{"formula": "Hf(NMe2)4 adsorbed on AlN(10-10), with one OH on each top Al and one H on each top N", "case": "intact molecule, surface coverage 1.08 nm^-2", "xc": "r2SCAN+rVV10", "remark": "the surface is metastable, as it has a lower form; at best metastable, as a reacted form is lower in r2SCAN+rVV10", "net Bader charge on the adsorbate [e]": 0.04, "vacuum level shift on adsorption [eV]": 0.27}
{"formula": "C2H5 adsorbed on Mo(110) with an I precoverage of 5.3 nm⁻²", "case": "surface cell area 1.12 nm²", "xc": "rev-vdW-DF2", "net Bader charge on the adsorbate [e]": -0.49, "work function change on adsorption [eV]": -0.13, "highest harmonic wavenumber of the adsorbate [cm-1]": 3023}
{"formula": "OCHCH2CO adsorbed on the Ir(100) surface", "xc": "rev-vdW-DF2", "net Bader charge on the adsorbate [e]": -0.65, "work function change on adsorption (one adsorbate per 1.19 nm²) [eV]": -0.44, "highest harmonic wavenumber of the adsorbate [cm-1]": 3005}
{"formula": "(benzene)(1,3-cyclohexadiene)ruthenium adsorbed on Ru(0001), with a quarter layer of O in hcp hollows (2×2)", "case": "intact molecule, surface coverage 0.99 nm^-2", "xc": "r2SCAN+rVV10", "remark": "partly dissociated, with a bond stretched by over 18%; at best metastable, as a reacted form is lower in r2SCAN+rVV10", "net Bader charge on the adsorbate [e]": 0.41}
{"formula": "Hf(CH3O)(MeCp)2 adsorbed on Si-terminated HfSi(210) (axes b < c < a)", "xc": "rev-vdW-DF2", "net Bader charge on the adsorbate [e]": 0.10, "work function change on adsorption (one adsorbate per 2.14 nm²) [eV]": -0.88, "highest harmonic wavenumber of the adsorbate [cm-1]": 3154}
{"formula": "HfH(NH2)Cl adsorbed on Hf/N-terminated HfN(100)", "xc": "rev-vdW-DF2", "net Bader charge on the adsorbate [e]": -0.49, "work function change on adsorption (one adsorbate per 1.03 nm²) [eV]": 0.13, "highest harmonic wavenumber of the adsorbate [cm-1]": 3407}
{"formula": "O2 adsorbed on fluorinated hexagonal La2O3(0001), with 15.0 F per nm²", "case": "coverage 0.83 per nm², intact", "xc": "r2SCAN+rVV10", "remark": "one of several forms of this termination; the surface is metastable, as it has a lower form", "net Bader charge on the adsorbate [e]": 0.00, "vacuum level shift on adsorption [eV]": -0.09, "magnitude of the adsorbate's Hirshfeld spin moment [μB]": 1.97}
{"formula": "atomic Rh adsorbed on Al/Rh-terminated RhAl(110) precovered with 3.0 I per nm²", "case": "1.01 nm² cell", "xc": "rev-vdW-DF2", "net Bader charge on the adsorbate [e]": -0.90, "work function change on adsorption [eV]": 0.01, "highest harmonic wavenumber of the adsorbate [cm-1]": 167}
{"formula": "WCl adsorbate on a tetragonal WSi2(112) slab with Si termination and a pre-existing Si adlayer of 12.1 atoms/nm²", "case": "surface cell area 1.24 nm²", "xc": "rev-vdW-DF2", "net Bader charge on the adsorbate [e]": -0.17, "work function change on adsorption [eV]": 0.08, "highest harmonic wavenumber of the adsorbate [cm-1]": 267}
{"formula": "monatomic iodine adsorbed on the (100) facet of CoSi terminated by both Co and Si after uptake of 8.5 chlorine adatoms per square nanometer", "case": "surface cell area 1.17 nm²", "xc": "rev-vdW-DF2", "remark": "the surface itself rearranges; the layer rearranges into a higher form than its reference, and a lower one may exist", "net Bader charge on the adsorbate [e]": -0.07, "work function change on adsorption [eV]": -0.08, "highest harmonic wavenumber of the adsorbate [cm-1]": 122}
{"formula": "Zr(cyclo[C(CH3)CHCCHCH])(MeCp) adsorbed on Al-terminated D023-ZrAl3(110)", "xc": "rev-vdW-DF2", "remark": "an adsorbate's ring lies on the surface, and has nearly left its metal", "net Bader charge on the adsorbate [e]": -0.48, "work function change on adsorption (one adsorbate per 2.45 nm²) [eV]": -0.32, "highest harmonic wavenumber of the adsorbate [cm-1]": 3143}
{"formula": "SiH3CH3 adsorbed on Si-terminated CoSi2(111) precovered with 16.1 Si per nm²", "case": "1.12 nm² cell", "xc": "rev-vdW-DF2", "net Bader charge on the adsorbate [e]": -0.03, "work function change on adsorption [eV]": -0.11, "highest harmonic wavenumber of the adsorbate [cm-1]": 3023}
{"formula": "ScBr3 adsorbed on (111)-oriented, Al/Sc-terminated Al3Sc after prior adsorption of 8.6 CH3 per nm²", "case": "surface cell area 1.16 nm²", "xc": "rev-vdW-DF2", "remark": "the layer rearranges into a higher form than its reference, and a lower one may exist", "net Bader charge on the adsorbate [e]": -0.19, "work function change on adsorption [eV]": 1.91, "highest harmonic wavenumber of the adsorbate [cm-1]": 324}
{"formula": "MoOCl4 on Mo3Si(110) with Si termination and an O precoverage of 14.8 per nm²", "case": "surface cell area 1.35 nm²", "xc": "rev-vdW-DF2", "remark": "the surface itself rearranges; an adsorbed state may be short-lived; only a state on top of the layer, and a chemisorbed one may have been missed; it may split as it lands; the layer has a lower arrangement that the search missed", "net Bader charge on the adsorbate [e]": -0.09, "work function change on adsorption [eV]": 0.09, "highest harmonic wavenumber of the adsorbate [cm-1]": 1012}
{"formula": "Rh(CH3C(O)CHC(CH2)O)(acac) adsorbed on Rh(100)", "case": "acac: acetylacetonate", "xc": "rev-vdW-DF2", "net Bader charge on the adsorbate [e]": -0.50, "work function change on adsorption (one adsorbate per 1.82 nm²) [eV]": -0.75, "highest harmonic wavenumber of the adsorbate [cm-1]": 3063}
{"formula": "C2H6 adsorbed on fluorinated bixbyite In2O3(111), with 3.4 bridging F per nm²", "case": "coverage 0.56 per nm², intact", "xc": "r2SCAN+rVV10", "net Bader charge on the adsorbate [e]": 0.02, "vacuum level shift on adsorption [eV]": -0.21}
{"formula": "H atom on the mixed Ni/Si-terminated NiSi(111) surface bearing 5.2 CH3/nm²", "case": "surface cell area 1.16 nm²", "xc": "rev-vdW-DF2", "net Bader charge on the adsorbate [e]": -0.47, "work function change on adsorption [eV]": -0.02, "highest harmonic wavenumber of the adsorbate [cm-1]": 1408}
{"formula": "NF3 on 1 ML H-capped Si(110) (one H atop each top Si)", "case": "intact molecule, surface coverage 0.80 nm^-2", "xc": "r2SCAN+rVV10", "remark": "at best metastable, as a reacted form is lower in r2SCAN+rVV10", "net Bader charge on the adsorbate [e]": -0.02, "vacuum level shift on adsorption [eV]": 0.05}
{"formula": "pyrrole adsorbed on bare monoclinic HfO2(-111)", "case": "intact molecule, surface coverage 0.76 nm^-2", "xc": "r2SCAN+rVV10", "net Bader charge on the adsorbate [e]": 0.06, "vacuum level shift on adsorption [eV]": -0.32}
{"formula": "CH3C(CH2)NC(CH3)NCH(CH2)CH2 adsorbate on NiAl(100), Al-terminated", "xc": "rev-vdW-DF2", "net Bader charge on the adsorbate [e]": -3.67, "work function change on adsorption (one adsorbate per 1.49 nm²) [eV]": -0.47, "highest harmonic wavenumber of the adsorbate [cm-1]": 3090}
{"formula": "SiCl4 adsorbed on Si-terminated C54-TiSi2(111) precovered with 3.3 (Cp) per nm²", "case": "surface cell area 1.82 nm²", "xc": "rev-vdW-DF2", "net Bader charge on the adsorbate [e]": -0.01, "work function change on adsorption [eV]": -0.05, "highest harmonic wavenumber of the adsorbate [cm-1]": 591}
{"formula": "RuCl2(CO)3 adsorbed on Al-terminated RuAl(100) precovered with 14.9 Al per nm²", "case": "1.61 nm² cell", "xc": "rev-vdW-DF2", "remark": "the surface itself rearranges; it may split as it lands; the layer is metastable", "net Bader charge on the adsorbate [e]": -7.69, "work function change on adsorption [eV]": 0.48, "highest harmonic wavenumber of the adsorbate [cm-1]": 1933}
{"formula": "PtF6 adsorbed on Si-terminated PtSi(011) (axes b < a < c) precovered with 2.5 H per nm²", "case": "1.58 nm² cell", "xc": "rev-vdW-DF2", "remark": "it may split as it lands", "net Bader charge on the adsorbate [e]": -1.89, "work function change on adsorption [eV]": 1.33, "highest harmonic wavenumber of the adsorbate [cm-1]": 604}
{"formula": "CoCp(CO)2 adsorbed on bare In0.5Ga0.5As(110)", "case": "intact molecule, surface coverage 0.69 nm^-2", "xc": "r2SCAN+rVV10", "remark": "the alloy is an ordered stand-in", "net Bader charge on the adsorbate [e]": 0.13, "vacuum level shift on adsorption [eV]": -0.96}